Computed values

A (001)-oriented surface of InSbSe3 [Pnma, no. 62] (outermost layer Se, subsurface Sb) was studied in r²SCAN+rVV10, where its outward displacement of the outermost Se atoms relative to the slab centre equals 0.01 angstrom. A (110)-oriented surface of CdHg2Se2S [Cmc21, no. 36] (outermost layer Hg2Se2, subsurface HgCdSeS and, on the other side, outermost layer HgCdSeS, subsurface HgCdSeS) was studied in r²SCAN+rVV10, where its average surface energy of the two slab faces equals 0.33 J/m^2 and its directionally averaged mean tensile surface stress f equals 0.2 N/m.